DFT results

Crystal, Case, Theory, Remark, Result
the reaction Cu(P(CH3)3)(Cp)* → Cu(Cp)* + P(CH3)3* on Al-terminated θ-CuAl2(001) precovered with 15.9 Al per nm², 1.83 nm² cell, harmonic transition-state theory on optB88-vdW//rev-vdW-DF2, "the same calculation in rev-vdW-DF2 missed its lab check on clean surfaces' barriers; an adsorbed state may be short-lived; may be too fast, as any rise to the separated fragments isn't counted", "200 °C forward rate constant, log10(k/s⁻¹) 8.9; 300 °C forward rate constant, log10(k/s⁻¹) 9.6; 400 °C forward rate constant, log10(k/s⁻¹) 10.1"
reaction HfH(NH2)CpCl* → HfHCpCl* + NH2* on Hf/N-terminated HfN(100), -, harmonic transition-state theory on RPBE//rev-vdW-DF2, -, "200 °C forward rate constant, log10(k/s⁻¹) 3.5; 300 °C forward rate constant, log10(k/s⁻¹) 5.2; 400 °C forward rate constant, log10(k/s⁻¹) 6.3; log10 of the site-normalized backward rate constant in s⁻¹ at unit coverages, 300 °C 10.6"
reaction Rh(cod)(Cp)* + O* → Rh(cod)* + cyclo[CH(O)CHCHCHCH]* on Rh(211) precovered with 7.9 O per nm², "1.78 nm² cell, cod: 1,5-cyclooctadiene", harmonic transition-state theory on rev-vdW-DF2, "this method missed its lab check on clean surfaces' barriers; the surface itself rearranges; the layer rearranges into a higher form than its reference, and a lower one may exist; an adsorbate's ring lies on the surface, and has nearly left its metal; the barrier may be too high, as the path starts above the reactants' lowest state; the barrier may be too low, as DFT didn't follow the whole path; DFT didn't follow the whole path; may be too fast, as any rise to the separated fragments isn't counted", "log10 of the site-normalized forward rate constant in s⁻¹ at unit coverages, 200 °C -4.1; log10 of the site-normalized forward rate constant in s⁻¹ at unit coverages, 300 °C -0.9; log10 of the site-normalized forward rate constant in s⁻¹ at unit coverages, 400 °C 1.3"
AlH3(N(CH3)3)* dissociation to AlH3* and N(CH3)3* on a molybdenum (110) surface precovered with 14.3 Al nm⁻², simulation cell of 1.12 nm² in the surface plane, harmonic transition-state theory on r2SCAN+rVV10//rev-vdW-DF2, "the same calculation in rev-vdW-DF2 missed its lab check on clean surfaces' barriers; may be too fast, as any rise to the separated fragments isn't counted", "200 °C forward rate constant, log10(k/s⁻¹) 4.5; 300 °C forward rate constant, log10(k/s⁻¹) 6.1; 400 °C forward rate constant, log10(k/s⁻¹) 7.3; log10 of the reactive sticking probability at 300 °C 0.0"
reaction Ti(CH3)2Cp2* → Ti(cyclo[CCHCHCHCH])(CH3)2(Cp)* + H* on Si-terminated C54-TiSi2(111) precovered with 7.7 CH3 per nm², simulation cell of 1.82 nm² in the surface plane, harmonic transition-state theory on RPBE//rev-vdW-DF2, "the surface itself rearranges; may be too fast, as any rise to the separated fragments isn't counted; the reactant is unbound in this method, so this means little", "200 °C forward rate constant, log10(k/s⁻¹) -25.7; 300 °C forward rate constant, log10(k/s⁻¹) -19.1; 400 °C forward rate constant, log10(k/s⁻¹) -14.4"
CC(O)CCHO(a) → CC(O)CCO(a) + H(a) on the Ir(100) facet, -, harmonic transition-state theory on optB88-vdW//rev-vdW-DF2, the same calculation in rev-vdW-DF2 missed its lab check on barriers, "200 °C forward rate constant, log10(k/s⁻¹) 2.8; 300 °C forward rate constant, log10(k/s⁻¹) 4.7; 400 °C forward rate constant, log10(k/s⁻¹) 6.0; log10 of the site-normalized backward rate constant in s⁻¹ at unit coverages, 300 °C 4.0"
the reaction CH4* → CH3* + H* on Al/Ru-terminated RuAl(110), -, harmonic transition-state theory on RPBE//rev-vdW-DF2, "the reactant is unbound in this method, so this means little", "200 °C forward rate constant, log10(k/s⁻¹) 4.9; 300 °C forward rate constant, log10(k/s⁻¹) 6.1; 400 °C forward rate constant, log10(k/s⁻¹) 7.0"
"elementary step Ni(CH2CHCH2)2* → Ni(CH2CHCH2)(CH2CHCH)* + H* on NiAl(110) (Al/Ni termination, Ni precoverage 22.4 nm⁻²)", simulation cell of 0.94 nm² in the surface plane, harmonic transition-state theory on RPBE//rev-vdW-DF2, "the surface itself rearranges; the layer rearranges into a higher form than its reference, and a lower one may exist; an adsorbed state may be short-lived; may be too fast, as any rise to the separated fragments isn't counted", "200 °C forward rate constant, log10(k/s⁻¹) -1.1; 300 °C forward rate constant, log10(k/s⁻¹) 1.2; 400 °C forward rate constant, log10(k/s⁻¹) 2.8"
reaction Ru(dmbd)(CO)3* → Ru(CO)3* + dmbd* on Ru(0001) precovered with 10.1 H per nm², "1.59 nm² cell, dmbd: 2,3-dimethylbutadiene", harmonic transition-state theory on optB88-vdW//rev-vdW-DF2, "the same calculation in rev-vdW-DF2 missed its lab check on clean surfaces' barriers; a ligand is bound by another atom than usual; the search may have missed a lower arrangement of the layer; a lower path may have been missed; only an estimate, as no saddle converged; may be too fast, as any rise to the separated fragments isn't counted", "200 °C forward rate constant, log10(k/s⁻¹) 6.0; 300 °C forward rate constant, log10(k/s⁻¹) 7.5; 400 °C forward rate constant, log10(k/s⁻¹) 8.6"
the reaction Co(Me-amd)2* → Co(CH3NC(CH2)NCH3)(Me-amd)* + H* on Si-terminated CoSi2(111) precovered with 6.1 Co per nm², "1.49 nm² cell, Me-amd: N,N'-dimethylacetamidinate", harmonic transition-state theory on optB88-vdW//rev-vdW-DF2, "the same calculation in rev-vdW-DF2 missed its lab check on clean surfaces' barriers; the program warned about an electronic state; may be too fast, as any rise to the separated fragments isn't counted", "200 °C forward rate constant, log10(k/s⁻¹) 6.9; 300 °C forward rate constant, log10(k/s⁻¹) 7.8; 400 °C forward rate constant, log10(k/s⁻¹) 8.5; log10 of the reactive sticking probability at 300 °C 0.0"
the reaction Ni(CH3N(CH3)CH2C(CH3)O)* → Ni* + CH3N(CH3)CH2C(CH3)O* on Ni/Si-terminated NiSi(010) (axes b < a < c), -, harmonic transition-state theory on optB88-vdW//rev-vdW-DF2, "the same calculation in rev-vdW-DF2 missed its lab check on barriers; the barrier may be too low, as DFT didn't follow the whole path", "200 °C forward rate constant, log10(k/s⁻¹) 6.2; 300 °C forward rate constant, log10(k/s⁻¹) 7.4; 400 °C forward rate constant, log10(k/s⁻¹) 8.2; log10 of the site-normalized backward rate constant in s⁻¹ at unit coverages, 300 °C 5.9"
reaction SiH2Cl2* → SiHCl2* + H* on Si-terminated IrSi(011) (axes b < a < c) precovered with 4.4 PF3 per nm², simulation cell of 1.57 nm² in the surface plane, harmonic transition-state theory on r2SCAN+rVV10//rev-vdW-DF2, the same calculation in rev-vdW-DF2 missed its lab check on clean surfaces' barriers, "200 °C forward rate constant, log10(k/s⁻¹) 7.2; 300 °C forward rate constant, log10(k/s⁻¹) 7.8; 400 °C forward rate constant, log10(k/s⁻¹) 8.3; log10 of the site-normalized backward rate constant in s⁻¹ at unit coverages, 300 °C 4.0; log10 of the reactive sticking probability at 300 °C, assuming no blocking by the layer -5.1"